First-principles data

[r²SCAN and r²SCAN+rVV10] C₂H₆N₄O₄PRb (No. 43): high-frequency dielectric constant ε∞ = 2.55, ionic contribution to the dielectric constant = 2.31, index of refraction = 1.60, refractive index anisotropy (Δn) = 0.119, reflectance in the transparent region below the gap = 0.053, clamped-ion polarisability = 14.9 Å³ per formula unit
[r²SCAN + SOC] BaSr₅Te₆ (No. 12), electrons as charge carriers: largest ratio of power factor to scattering time at 300 K = 10 ×10¹⁰ W/(m K² s), largest ratio of power factor to scattering time at 600 K = 27 ×10¹⁰ W/(m K² s), largest ratio of power factor to scattering time at 900 K = 45 ×10¹⁰ W/(m K² s)
[r²SCAN+rVV10] Cu₂CdSnTeSe₃ (No. 8), temp. 300 K: phonon thermal conductivity (κph) = 4.1 W/m-K, isotope-pure lattice thermal conductivity (LTC) = 4.1 W/m-K, phonon thermal conductivity for a grain size of 100 nm = 2.0 W/m-K, thermal diffusivity α (lattice only) = 2.6 mm²/s, constant-volume heat capacity = 1.56 MJ/(m³ K), anharmonic linewidth/frequency (heat-capacity-weighted, %) = 3.7
[r²SCAN+rVV10] ThSiTe (I4/mmm): nearest-neighbour spacing d(Si–Si) = 2.94 Å, Th–Si nearest-neighbor distance = 3.05 Å, Th–Te nearest-neighbor distance = 3.20 Å
[r²SCAN+rVV10] Cu₂BeSnTe₄ (No. 82): rms vibrational amplitude of copper along a single axis at T = 298 K = 0.124 Å, rms vibrational amplitude of beryllium along a single axis at T = 298 K = 0.115 Å, rms vibrational amplitude of tin along a single axis at T = 298 K = 0.102 Å, rms vibrational amplitude of tellurium along a single axis at T = 298 K = 0.100 Å
[DFT (r2SCAN)] ordered YAgSe₁.₅S₀.₅ (No. 8) (remark: signs depend on the cell's orientation): ionic contribution to the electro-optic coefficient r33 = -1.00 pm/V, ionic contribution to the electro-optic coefficient r11 = 0.51 pm/V, ionic contribution to the electro-optic coefficient r42 = -0.68 pm/V, ionic contribution to the electro-optic coefficient r53 = -0.16 pm/V, ionic contribution to the electro-optic coefficient r23 = -0.62 pm/V, ionic contribution to the electro-optic coefficient r31 = 0.19 pm/V
[DFT (r2SCAN)] CaScPt₂ (No. 123): ρa(300 K) = 7.2 μΩ·cm, resistivity parallel to c at 300 K = 7.4 μΩ·cm
[r²SCAN+rVV10] K₂CuBr₃ (No. 62): root mean square displacement (RMSD) of K along the crystallographic a axis at 298 K = 0.157 Å, u_rms(K) along b at 298 K = 0.155 Å, root-mean-square displacement of potassium along the c axis at 298 K = 0.158 Å, root mean square displacement (RMSD) of Cu along the crystallographic a axis at 298 K = 0.164 Å, u_rms(Cu) along b at 298 K = 0.174 Å, root-mean-square displacement of copper along the c axis at 298 K = 0.170 Å
[r²SCAN and HSE06] wurtz-stannite Cu₂MnSiSe₄ (remark: signs depend on the cell's orientation): piezoelectric coefficient d15 = 0.0 pC/N, piezoelectric coefficient d24 = 1.7 pC/N, piezoelectric coefficient d31 = 1.6 pC/N, piezoelectric coefficient d32 = 1.1 pC/N, piezoelectric coefficient d33 = -2.4 pC/N
[DFT (r2SCAN)] octalithium silicate (No. 185) (remark: signs depend on the cell's orientation): e15 coefficient = -0.05 C m⁻², e31 coefficient = -0.10 C m⁻², e33 coefficient = -0.12 C m⁻²
[HSE06 + SOC] ordered Hg₀.₅Zn₀.₅S (No. 115): undoped Seebeck coefficient α at 900 K (scattering rate ∝ DOS) = -847 uV/K
[DFT (r2SCAN)] Zr₅CSb₃ (No. 193): ρ(300 K) = 160.0 μΩ·cm
[PBEsol + SOC] CaPdPb (No. 189): ρa(300 K) = 43 μΩ·cm, resistivity parallel to c at 300 K = 46 μΩ·cm
[r²SCAN and r²SCAN+rVV10] ordered Mg₀.₂₅Cd₀.₂₅Zn₀.₅Se (No. 121) (remark: signs depend on the cell's orientation): bare electronic contribution to r63 = -1.94 pm/V, bare electronic contribution to r41 = -1.95 pm/V
[r²SCAN+U] Ag₂NiRhF₈ (No. 10), temp. 300 K: κL along a in a single 100 nm grain = 1.1 W/m-K, lattice thermal conductivity κL of an individual 100 nm crystallite along the b axis = 2.4 W/m-K, c-axis κph within one 100 nm crystallite = 1.3 W/m-K
[HSE06 + SOC] M-Nb2O5 (I4/mmm), holes (remark: The holes are so heavy that they may hop rather than move in bands, which the calculation assumes): Seebeck coefficient (1e+18 cm⁻³ doping, 600 K) = 804 uV/K, Seebeck coefficient (1e+19 cm⁻³ doping, 600 K) = 605 uV/K, Seebeck coefficient (1e+20 cm⁻³ doping, 600 K) = 407 uV/K, Seebeck coefficient (1e+21 cm⁻³ doping, 600 K) = 207 uV/K
[r²SCAN + SOC] HgC₁₂N₆H₈Br₂ (No. 2), hole transport (remark: The undoped crystal's own electrons and holes change the coefficient by 10 μV/K or more up to 10¹⁸ per cm³ at 900 K, and the second set's often at heavier doping and lower temperature too. Those values hang on the gap, and on giving electrons and holes the same relaxation time. r2SCAN usually makes a gap too narrow. HSE06 gives these bands a gap of 2.51 eV): Seebeck coefficient (1e+18 cm⁻³ doping, 900 K) = 712 uV/K, Seebeck coefficient (1e+19 cm⁻³ doping, 900 K) = 537 uV/K, Seebeck coefficient (1e+20 cm⁻³ doping, 900 K) = 338 uV/K, Seebeck coefficient (1e+21 cm⁻³ doping, 900 K) = 134 uV/K
[r²SCAN+U] MnAl₂TeO₈ (No. 65), temp. 600 K: phonon thermal conductivity (κph) = 15 W/m-K, isotope-pure lattice thermal conductivity (LTC) = 16 W/m-K, phonon thermal conductivity for a grain size of 100 nm = 11 W/m-K, thermal diffusivity α (lattice only) = 4.0 mm²/s, constant-volume heat capacity = 3.84 MJ/(m³ K), anharmonic linewidth/frequency (heat-capacity-weighted, %) = 1.7
[r²SCAN + SOC] alpha-yttrium fluorosulfide: intrinsic thermopower at 900 K = -521 uV/K
[PBEsol on HSE06 bands + SOC] chalcopyrite CuAlSe2 (I-42d), holes: a-axis conductivity mass at 300 K = 1.1 mₑ, transport effective mass in the c direction at 300 K = 0.57 mₑ
[r²SCAN+rVV10] Rb₂TeSe₄ (No. 12), temp. 300 K: median group velocity vg of the heat carriers in the most thermally resistive direction = 0.86 km/s, median relaxation time τ of the heat carriers in the most thermally resistive direction = 6.1 ps
[HSE06 + SOC] AgP₃O₈ (No. 12), electrons as charge carriers: Seebeck coefficient (1e+18 cm⁻³ doping, 900 K) = -562 uV/K, Seebeck coefficient (1e+19 cm⁻³ doping, 900 K) = -365 uV/K, Seebeck coefficient (1e+20 cm⁻³ doping, 900 K) = -179 uV/K
[DFT (r2SCAN)] Hf₂TiPt₄Sb₄ (No. 121), temp. 600 K: phonon thermal conductivity (κph) = 4.9 W/m-K, isotope-pure lattice thermal conductivity (LTC) = 5.0 W/m-K, phonon thermal conductivity for a grain size of 100 nm = 2.9 W/m-K, thermal diffusivity α (lattice only) = 2.7 mm²/s, constant-volume heat capacity = 1.83 MJ/(m³ K), anharmonic linewidth/frequency (heat-capacity-weighted, %) = 1.0
[r²SCAN and HSE06] ZnRuTaO₆ (No. 102): low-frequency dielectric constant = 34.3